Computed values

Calculations on Ga₄Zn₅Cu (R-3m, #166) with r2SCAN meta-GGA yield an E_form of 0.07 eV atom⁻¹.
With DFT (PBEsol), we obtain for AuSb (P2₁/m, #11) an E_form of -0.05 eV atom⁻¹.